Computed values

compound; system; theory; remark; Ni 2p3/2 binding energy shift relative to the substrate peak [eV]; initial-state contribution to the Ni 2p3/2 core-level shift relative to the substrate peak [eV]; ΔBE_final(Ni 2p3/2) vs. substrate peak [eV]
clean (010)-oriented NiSi surface (Pnma convention, b shorter than a and c); "surface Ni atom (bonded to 4 Si, and to C and Ga of the adsorbate; 0.5 Å above the adsorbate-free surface's top heavy atom) beside intact adsorbed GaMe3, coverage 0.89 per nm²"; r2SCAN ΔSCF on r2SCAN+rVV10 geometries; "its lab check passed, but had no case like this; the thin slab distorts; the surface is metastable, as it has a lower form; at best metastable, as a reacted form is lower"; -0.68; -0.60; -0.08